Simulation summary

According to DFT (LDA), Ge5Si (Imm2) (-0.75% equibiaxial strain in (001)) has a hole mass (harmonic mean over directions) of 0.099 m_e, an energy relative to the unstrained cell of 1.169 meV/atom and a mean in-plane stress, positive in tension of -1.166 GPa.
At the PBE+rVV10L level, O5Ta2 (Cmmm) (+1% equibiaxial strain in (100)) shows a hole mass (harmonic mean over directions) of 2.211 m_e.
According to PBE+D3(BJ), ordered GaSe0.5S0.5 (P3m1) (+3% [1-100] uniaxial strain) has a hole mass (harmonic mean over directions) of 0.270 m_e, an energy relative to the unstrained cell of 5.481 meV/atom and a uniaxial stress, positive in tension of 2.631 GPa.
At the DFT-PBE level, O4Y2Zn (R3m) (-3% equibiaxial strain in (11-20)) (remark: doubtful) shows a hole mass (harmonic mean over directions) of 2.132 m_e.
According to DFT-r2SCAN, O2S2ScTa (R-3m) (remark: doubtful: the gap is so narrow that the bands may be inverted) has a hole mass (harmonic mean over directions) of 0.354 m_e.
According to DFT-r2SCAN, BeTe4Zn3 (R3m) has a hole mass (harmonic mean over directions) of 0.263 m_e.
At the DFT-PBEsol level, As2Ga3P (I-4m2) shows a hole mass (harmonic mean over directions) of 0.119 m_e.
At the DFT-PBEsol level, La4O4SSe (P2/m) (+2.4% equibiaxial strain in (001)) shows a hole mass (harmonic mean over directions) of 1.048 m_e, an energy relative to the unstrained cell of 11.22 meV/atom and a mean in-plane stress, positive in tension of 3.808 GPa.
At the DFT-PBE level, AsIn3P2 (I-4m2) shows a hole mass (harmonic mean over directions) of 0.067 m_e, a shear modulus (Hill average) of 27.50 GPa, a Young's modulus (Hill average) of 70.32 GPa, an elastic constant C11 of 95.55 GPa and an elastic constant C12 of 23.82 GPa.
At the vdW-DF-cx level, GeO2Zn (Cm) shows a hole mass (harmonic mean over directions) of 1.614 m_e.
At the DFT-PBEsol level, Al2AsGa2P2Sb (Cm) (-1% equibiaxial strain in (100)) shows a hole mass (harmonic mean over directions) of 0.194 m_e, an energy relative to the unstrained cell of 2.397 meV/atom and a mean in-plane stress, positive in tension of -1.627 GPa.
At the rev-vdW-DF2 level, F2Ge (P212121) (-4.5% equibiaxial strain in (100)) shows a hole mass (harmonic mean over directions) of 2.084 m_e, an energy relative to the unstrained cell of 4.920 meV/atom and a mean in-plane stress, positive in tension of -0.953 GPa.
At the DFT-r2SCAN level, delafossite CuO2Sc (R-3m) (under 4.5 GPa) (remark: doubtful) shows a hole mass (harmonic mean over directions) of 0.947 m_e.
According to DFT (LDA), MgO4S (Cmcm) has a hole mass (harmonic mean over directions) of 1.967 m_e.
At the DFT-r2SCAN level, Br4CMg4 (I4/mmm) (under 3 GPa) (remark: doubtful) shows a hole mass (harmonic mean over directions) of 0.544 m_e.
At the DFT-r2SCAN level, elpasolite F6K2LiSc (Fm-3m) (under 6 GPa) (remark: doubtful) shows a hole mass (harmonic mean over directions) of 2.754 m_e.
At the DFT-PBEsol level, gamma-MgH2 (Pbcn) (-2% biaxial strain in the (001) plane) shows a hole mass (harmonic mean over directions) of 1.446 m_e.
At the DFT-PBEsol level, LiNaNb2O6 (R3) (-3.6% (0001) biaxial strain, out-of-plane dimension fixed) shows a hole mass (harmonic mean over directions) of 2.371 m_e, an energy relative to the unstrained cell of 27.56 meV/atom and a mean in-plane stress, positive in tension of -11.40 GPa.
According to MS2, BaCaTi2O6 (P4mm) (remark: doubtful) has a hole mass (harmonic mean over directions) of 1.570 m_e.
At the DFT-PBEsol level, TiWO5 (C2) (on the lattice of HfWO5) shows a hole mass (harmonic mean over directions) of 2.372 m_e.
According to GLLB-SC, ordered Hf0.75Zr0.25S2 (C2/m) (+3% [001] uniaxial strain) has a hole mass (harmonic mean over directions) of 0.730 m_e.
At the DFT-PBEsol level, AuCuHgI4 (P222) shows a hole mass (harmonic mean over directions) of 0.372 m_e.
According to DFT-PBEsol, BeGeP4SnZn (I-4) (shear strain of +0.75% between the [001] and [110] directions) has a hole mass (harmonic mean over directions) of 0.219 m_e, an energy relative to the unstrained cell of 0.218 meV/atom and a shear stress of 0.480 GPa.
At the mBJ level, AlAs2Ga2Sb (P3m1) shows a hole mass (harmonic mean over directions) of 0.185 m_e.